Simulation summary

crystal, case, theory, remark, result
"bare Si(100), with buckled dimers (p(2×2))", "surface Si atom (bonded to 3 Si, and to C of the adsorbate; 0.4 Å below the adsorbate-free surface's top heavy atom; one of 4 alike) beside intact adsorbed hexafluorobutadiene, coverage 0.85 per nm²", r2SCAN on r2SCAN+rVV10 geometries, -, "ground-state q_Bader(Si) 0.51 e; net Bader charge of the core-ionized silicon atom, core-hole charge included -0.82 e; CLS_max − CLS_min for Si 2p3/2 over like atoms (initial state) 0.24 eV"
aqueous HF + H3PO4 etch step that breaks the Si-O bond of the SiO2 model cluster Si(OSiH3)2F-OSiH3, "associative reaction path, 1 M etchant as a preformed complex, 3 added explicit waters", LC-ωPBE-D3(BJ)/SMD//B3LYP-D4, this method missed its lab check, "overall free-energy barrier ΔG‡ (25 °C, largest climb from the reactants or any earlier minimum) 62.5 kJ/mol; log10 k (Eyring, per bond, k in s⁻¹, 25 °C, 1 M preassociated etchant) 1.9"